1. monoclinic TaCs₂F₂Br₄(110) surface (space group C2/m, no. 12), t_film = 6.1 Å: GGA-PBEsol calculated band gap 0.00 eV
2. tetragonal thorium nitride chloride (space group P4/nmm, no. 129): HSE calculated smallest direct gap 4.078 eV
3. Hf5ZrC4N2 (space group P3m1): r2SCAN+SOC density of states within about 0.4 eV of the Fermi level 0.162 states/eV per atom
4. RhSn4 (space group C2/m), neutral Rh-on-Sn antisite, 30-atom cell: BEEF-vdW density of states within about 0.4 eV of the Fermi level 0.460 states/eV per atom